Ge, substitutional Mo atom (Mo(Ge)), minimum-energy configuration at every charge state by DD-r2SCAN (remark: the spin is unsure) => V_rel (q = -1, EF = VBM) 4.3 Å^3, charge-state -1 relaxation volume, Fermi level pinned to the conduction band edge -3.5 Å^3, minimum dE_f/dε over defect orientations for biaxial tensile strain in the (001) plane, q = -1, EF at the VBM -35 meV/%, max. slope of formation energy vs. (001) biaxial tensile strain across orientational variants of the defect, q = -1, EF = VBM -7 meV/%, minimum ∂E_form/∂ε over orientations, uniaxial tension along [110] with lateral relaxation, charge state -1, Fermi level at Ev -17 meV/%, max. dE_f/dε over orientations (uniaxial stress ∥ [110], tensile ε > 0, q = -1, EF = E_VBM) -4 meV/%
beta-Si3N4 (P63/m), Mg substituting for Si complexed with Al substituting for Si (Mg(Si)–Al(Si)), minimum-energy configuration at every charge state by HSEsol (remark: not checked against measurements) => V_rel (q = -1, EF = VBM) 10.5 Å^3, charge-state -1 relaxation volume, Fermi level pinned to the conduction band edge 8.4 Å^3, change in formation energy per unit tensile biaxial strain in the (001) plane for charge state -1 with the Fermi level at the valence band maximum -360 meV/%, minimum ∂E_form/∂ε over orientations, uniaxial tension along [100] with lateral relaxation, charge state -1, Fermi level at Ev -158 meV/%, max. dE_f/dε over orientations (uniaxial stress ∥ [100], tensile ε > 0, q = -1, EF = E_VBM) -63 meV/%
sapphire (Al2O3), La substituting for Al complexed with La substituting for Al (La(Al)–La(Al)), minimum-energy configuration at every charge state by hybrid DFT (HSE06) (remark: not checked against measurements) => V_rel (q = +1, EF = VBM) 35.1 Å^3, charge-state +1 relaxation volume, Fermi level pinned to the conduction band edge 43.3 Å^3
tetragonal ZrSiO4 (I41/amd), Cl in an interstitial position (Cl(i)), in the lowest-energy configuration along its migration path by hybrid DFT (HSE06) (remark: a rival form or path lies close; not checked against measurements) => V_rel (q = +1, EF = VBM) 11.8 Å^3, charge-state +1 relaxation volume, Fermi level pinned to the conduction band edge 16.2 Å^3
m-HfO2, Nb substituting for Hf complexed with Lu substituting for Hf (Nb(Hf)–Lu(Hf)), minimum-energy configuration at every charge state by hybrid DFT (HSE06) (remark: not checked against measurements) => V_rel (q = +1, EF = VBM) 1.7 Å^3, charge-state +1 relaxation volume, Fermi level pinned to the conduction band edge 1.7 Å^3
AlN, Ti substituting for Al complexed with O substituting for N (Ti(Al)–O(N)), minimum-energy configuration at every charge state by DD-r2SCAN (remark: not checked against measurements) => V_rel (q = +1, EF = VBM) 3.5 Å^3, charge-state +1 relaxation volume, Fermi level pinned to the conduction band edge 10.5 Å^3, change in formation energy per unit tensile biaxial strain in the (001) plane for charge state +1 with the Fermi level at the valence band maximum -45 meV/%, minimum ∂E_form/∂ε over orientations, uniaxial tension along [100] with lateral relaxation, charge state +1, Fermi level at Ev -20 meV/%, max. dE_f/dε over orientations (uniaxial stress ∥ [100], tensile ε > 0, q = +1, EF = E_VBM) -8 meV/%
wurtzite BeO, B substituting for Be complexed with B substituting for Be (B(Be)–B(Be)), minimum-energy configuration at every charge state by DD-r2SCAN (remark: the pair may not be bound; not checked against measurements) => V_rel (q = +2, EF = VBM) -3.6 Å^3, charge-state +2 relaxation volume, Fermi level pinned to the conduction band edge 12.7 Å^3, change in formation energy per unit tensile biaxial strain in the (001) plane for charge state +2 with the Fermi level at the valence band maximum 196 meV/%, minimum ∂E_form/∂ε over orientations, uniaxial tension along [100] with lateral relaxation, charge state +2, Fermi level at Ev 73 meV/%, max. dE_f/dε over orientations (uniaxial stress ∥ [100], tensile ε > 0, q = +2, EF = E_VBM) 76 meV/%
orthorhombic ZrAl (Cmcm), vacancy on the Zr sublattice complexed with C in an interstitial position (V(Zr)–C(i)) by DFT (r2SCAN) (remark: only metastable, as the same atoms are lower as a pair) => relaxation volume V_rel calculated with a supercell of 192 lattice sites -1.7 Å^3, nearest defect atom–Al distance 2.04 angstrom, offset of the C atom from the centre of the vacant lattice site 2.40 angstrom
β-Ga2O3, Cl substituting for O complexed with Ca substituting for Ga (Cl(O)–Ca(Ga)), minimum-energy configuration at every charge state by DD-r2SCAN (remark: not checked against measurements) => V_rel (q = +1, EF = VBM) 23.0 Å^3, charge-state +1 relaxation volume, Fermi level pinned to the conduction band edge 30.2 Å^3
hexagonal GeO2, H in an interstitial position complexed with N substituting for O (H(i)–N(O)), minimum-energy configuration at every charge state by DD-r2SCAN (remark: not checked against measurements) => defect relaxation volume for q = 0 4.5 Å^3, rate of change of formation energy with (001) in-plane biaxial tensile strain at charge 0 -17 meV/%, strain derivative of the defect formation energy for uniaxial stress along [100] (tensile strain positive), charge state 0, minimum over defect orientations -24 meV/%, strain derivative of the defect formation energy for uniaxial stress along [100] (tensile strain positive), charge state 0, maximum over defect orientations 3 meV/%
cassiterite (SnO2), Ir substituting for Sn (Ir(Sn)), minimum-energy configuration at every charge state by DD-r2SCAN (remark: not checked against measurements) => V_rel (q = +2, EF = VBM) -4.9 Å^3, charge-state +2 relaxation volume, Fermi level pinned to the conduction band edge 12.3 Å^3
rhombohedral LaAlO3 (R-3c), vacancy on the O sublattice complexed with N substituting for O (V(O)–N(O)), minimum-energy configuration at every charge state by DD-r2SCAN (remark: rough, as the host's stress is far from linear; not checked against measurements) => defect relaxation volume for q = 0 1.4 Å^3
HfSiO4 (I41/amd), La on Hf's site next to interstitial H, in its lowest form at each charge by HSEsol (remark: not checked against measurements) => V_rel (q = +1, EF = VBM) 18.0 Å^3, charge-state +1 relaxation volume, Fermi level pinned to the conduction band edge 21.6 Å^3
monoclinic ZrO2, vacancy on the O sublattice complexed with Sr substituting for Zr (V(O)–Sr(Zr)), minimum-energy configuration at every charge state by DD-r2SCAN (remark: not checked against measurements) => defect relaxation volume for q = 0 7.9 Å^3, rate of change of formation energy with (001) in-plane biaxial tensile strain at charge 0 -143 meV/%, formation energy change per unit tensile strain under [100] uniaxial stress, defect charge 0 -35 meV/%
cubic BN (F-43m), C substituting for B complexed with C substituting for B (C(B)–C(B)), minimum-energy configuration at every charge state by DFT (r2SCAN) (remark: the pair may not be bound; not checked against measurements) => V_rel (q = +2, EF = VBM) -1.8 Å^3, charge-state +2 relaxation volume, Fermi level pinned to the conduction band edge -0.7 Å^3, minimum dE_f/dε over defect orientations for biaxial tensile strain in the (001) plane, q = +2, EF at the VBM 65 meV/%, max. slope of formation energy vs. (001) biaxial tensile strain across orientational variants of the defect, q = +2, EF = VBM 76 meV/%, minimum ∂E_form/∂ε over orientations, uniaxial tension along [110] with lateral relaxation, charge state +2, Fermi level at Ev 33 meV/%, max. dE_f/dε over orientations (uniaxial stress ∥ [110], tensile ε > 0, q = +2, EF = E_VBM) 42 meV/%
AlAs, Au in an interstitial position (Au(i)), in the lowest-energy configuration along its migration path by DFT-PBEsol (remark: a rival form or path lies close; not checked against measurements) => V_rel (q = +1, EF = VBM) 18.2 Å^3, charge-state +1 relaxation volume, Fermi level pinned to the conduction band edge 14.4 Å^3